{"formula": "lithium metagermanate(1 0 0)", "sg": "Cmc2_1", "case": "4.8 Å thick film", "xc": "PBEsol", "electron affinity (EA) [eV]": 2.20}
{"formula": "rubidium manganese tribromide(10-10)", "sg": "P6_3/mmc", "case": "13.2 Å thick film", "xc": "PBE", "electron affinity (EA) [eV]": 3.43}
{"formula": "MgO", "case": "(001) film, about 8 Å thick", "xc": "r²SCAN+rVV10", "electron affinity (EA) [eV]": 1.30}
{"formula": "zirconium titanate(1 0 0)", "sg": "Pmn2_1", "case": "7.8 Å thick film", "xc": "HSE06", "electron affinity (EA) [eV]": 2.89}
{"formula": "cubic indium(III) nitride(1 1 0)", "case": "7.1 Å thick film", "experimental value": "InN (P63mc): electron affinity 5.8 eV (approximate value)", "xc": "r²SCAN", "electron affinity (EA) [eV]": 4.61}
{"formula": "BaFe2P2O8(1 0 0)", "sg": "P-1", "case": "12.1 Å thick film", "xc": "r²SCAN", "electron affinity (EA) [eV]": 4.09}
{"formula": "LaSi2NbO8(1 0 0)", "sg": "I-4m2", "case": "10.3 Å thick film", "xc": "HSEsol", "electron affinity (EA) [eV]": 4.20}
{"formula": "Tl2CO(11-20)", "sg": "P3m1", "case": "3.8 Å thick film", "xc": "PBE", "electron affinity (EA) [eV]": 5.09}